Simulation summary

ordered Ba₀.₅Sr₀.₅O(112̄0) surface (#187), film thickness 9.1 Å; DFT-r2SCAN; surface energy 0.91 J/m2
MgSnN2 (Pna21); DFT-HSE06 (remark: doubtful: two programs disagree under PBEsol); formation energy -0.36 eV atom⁻¹
Sr3SiO (Pnma); DFT-r2SCAN; formation energy -1.49 eV atom⁻¹
Ti₈C₅ (#166); DFT (LDA) (remark: doubtful: the average over energy may be far from the value at the Fermi level itself, and can even change the other way); electronic density of states near the Fermi level (within about 0.4 eV) 0.528 states/eV per atom
GeBiGaTe₄ (#12), 2D sheet, 2L; DFT (LDA); E_vac − E_CBM 4.56 eV
TlInF₃(010) surface (#12), film thickness 6.5 Å; DFT-r2SCAN; E_vac − E_CBM 3.31 eV
Cu2CdSiS2Se2 (C2), Sb substituting for Cd, 1 in 4; DFT-r2SCAN; substitution energy E_sub 2.68 eV
Rb₂NiH₄, film, in (100) orientation,, ~9 Å thick, indexed on the ordered crystal's axes; HSE12; theoretical minimum direct band gap 3.324 eV
Ba₄BiSe₂ (#141), neutral V_Se, supercell size: 28 atoms; DFT-PBEsol (remark: doubtful: the average over energy may be far from the value at the Fermi level itself, and can even change the other way); electronic density of states near the Fermi level (within about 0.4 eV) 0.762 states/eV per atom
Zr₂TiSe₃Te₃ (#156), As_Se (site 3 of 3), sublattice concentration 1/12; HSE06+D3(BJ); electronic density of states near the Fermi level (within about 0.4 eV) 0.166 states/eV per atom
ordered Sn₀.₅Ge₀.₅O₂ (#65); DFT-HSE06; theoretical largest gap near EF 2.999 eV; theoretical electronic gap between occupied and empty levels 2.999 eV
BaCu₂P₄(010) surface (#70), film thickness 5.0 Å; HSE12s; theoretical minimum direct band gap 0.578 eV